DFT results

Q: What does HSE06 hybrid DFT give for a Si atom (bonded to 2 O at 1.64 to 1.68 Å and 2 Si at 2.35 to 2.37 Å; 2.4 Å from the defect's centre; 0.9 Å into the Si from the interface) at a Si vacancy (charge 0; 1.0 Å into the Si from the interface) in a stack of SiO2 on (110)-oriented Si (remark: one small model of the interface; atoms move off their sites)?
A: The ground-state IAO charge of Si is 0.99 e.

Q: What does HSE06 hybrid DFT give for an added Si atom (bonded to 4 Si at 2.17 to 2.24 Å; 1.1 Å into the 4H-SiC from the interface at the Si face (0001) of 4H-SiC) at Si on C's site (charge 0; 1.1 Å into the 4H-SiC from the interface at the Si face (0001) of 4H-SiC) in a stack of SiO2 on the polar faces of 4H-SiC (remark: one small model of the interface)?
A: The ground-state IAO charge of Si is -0.32 e.

Q: What does HSE06 hybrid DFT give for a Si atom (bonded to 1 H at 1.60 Å and 3 Si at 2.35 to 2.38 Å; bonded to the added H; 2.1 Å into the Si0.75Ge0.25 from the interface) at interstitial H (charge +1; 1.0 Å into the Si0.75Ge0.25 from the interface) in a stack of SiO2/Si0.75Ge0.25(001) strained to Si (remark: one small model of the interface; the alloy is an ordered stand-in)?
A: The ground-state IAO charge of Si is 0.13 e.